Compound; Case; Method; Remark; Zr 3d5/2 core ionization energy (relative to the vacuum level of the surface with no adsorbate, calibrated using one experimental peak) [eV]
bare (-111) surface of monoclinic ZrO2; "surface Zr atom (bonded to 6 O, and to N of the adsorbate; 0.8 Å below the adsorbate-free surface's top heavy atom; one of 2 alike) beside intact adsorbed Zr(NEtMe)4, adsorbed at an areal density of 0.75/nm²"; PBEsol ΔSCF on r2SCAN+rVV10 geometries; "its lab check passed, but had no case like this; its calibration, in a metal, may not carry over; less sure for a transition metal in a compound"; 186.13